DFT results

Task: estimate the rev-vdW-DF2 result for N(ads) on Rh(111) with an existing CN coverage of 2.0 nm⁻² (lateral cell area: 1.01 nm²).
Answer: shortest adsorbate-to-substrate N–Rh bond distance 1.89 angstrom